Calculated properties

amorphous Ge-Te-S-Sb (32.2 at.% Te, 15.8 at.% S and 14 at.% Sb, balance Ge) / a learned potential / mass density 5.073 g/cm^3 / total atom concentration 33.662 atoms/nm³ / mean coordination number ⟨r⟩ 3.044
amorphous HfLaON (23 at.% Hf, 16 at.% La, 43.3 at.% O and 17.7 at.% N) / r2SCAN+rVV10 (remark: a learned potential made the glass) / mass density 8.072 g/cm^3 / Young's modulus E 109.050 GPa / mean cation coordination number 6.025 / mean bond length 2.285 Å / energy of formation from the elements -3.100 eV/atom
amorphous Si18Sb16Te52.1Se13.9 / a learned potential / mass density 4.750 g/cm^3 / total atom concentration 28.041 atoms/nm³ / mean coordination number ⟨r⟩ 2.669
amorphous As27Sb12Se51.2Te9.8 / a learned potential / mass density 4.692 g/cm^3 / total atom concentration 32.201 atoms/nm³
amorphous Fe73P14B8Si5 / r²SCAN (remark: a learned potential made the glass) / mass density 6.933 g/cm^3 / mean coordination 11.95 / mean bond length 2.517 Å / energy of formation from the elements -0.091 eV/atom
amorphous Se-Ge-Te (19 at.% Ge and 11.3 at.% Te, balance Se) / a learned potential / mass density 4.199 g/cm^3 / total atom concentration 30.362 atoms/nm³ / mean coordination number ⟨r⟩ 2.390
amorphous Al74Sr26 oxide / r2SCAN+rVV10 (remark: a learned potential made the glass) / mass density 3.44 g/cm^3
amorphous Te-S-Sn (31 at.% S and 7 at.% Sn, balance Te) / r2SCAN+rVV10 (remark: a learned potential made the glass) / mass density 4.957 g/cm^3 / Young's modulus E 18.923 GPa / mean coordination 2.363 / mean bond length 2.642 Å / energy of formation from the elements 0.048 eV/atom
amorphous SiLaAlON (22 at.% Si, 10.6 at.% La, 6.7 at.% Al, 42.5 at.% O and 18.2 at.% N) / a learned potential / mass density 3.935 g/cm^3 / total atom concentration 73.941 atoms/nm³ / mean cation coordination number 4.875
amorphous tantalum aluminum zirconium oxide (Al/(Ta+Al+Zr) = 0.37, Zr/(Ta+Al+Zr) = 0.24) / r2SCAN+rVV10 (remark: a learned potential made the glass) / mass density 5.936 g/cm^3 / Young's modulus E 117.997 GPa / mean cation coordination number 5.550 / mean bond length 1.973 Å / energy of formation from the elements -3.220 eV/atom
amorphous Se-Ge-Ga (35 at.% Ge and 7 at.% Ga, balance Se) / r2SCAN+rVV10 (remark: a learned potential made the glass) / mass density 4.542 g/cm^3 / Young's modulus E 24.501 GPa / mean coordination 2.878 / mean bond length 2.431 Å / energy of formation from the elements -0.242 eV/atom
amorphous HfScSiAlON (21 at.% Hf, 9.7 at.% Sc, 6.9 at.% Si, 2.8 at.% Al, 29.8 at.% O and 29.8 at.% N) / r2SCAN+rVV10 (remark: a learned potential made the glass) / mass density 7.21 g/cm^3